Calculated properties

a-HfO₂ (6.7 OH/nm²), (cyclopentadienyl)trimethoxohafnium adsorbed on a full inhibitor layer of acetic acid (bound by AcOH + OH* → C2H3O2* + H2O; 6.7 per nm²), less one molecule per cell,, 1.19 nm² of surface per supercell by transition-state theory on ωB97M-V//r²SCAN+rVV10 (remark: not checked against measurements; one patch of a glass that a learned potential made; with estimated vibrations) => Arrhenius Ea for molecular desorption at 250 °C 0.95 eV, log10 k_des (k_des in s⁻¹) for desorption of the intact molecule at 150 °C 6.9, log10 k_des (k_des in s⁻¹) for desorption of the intact molecule at 250 °C 9.1, log10 k_des (k_des in s⁻¹) for desorption of the intact molecule at 350 °C 10.6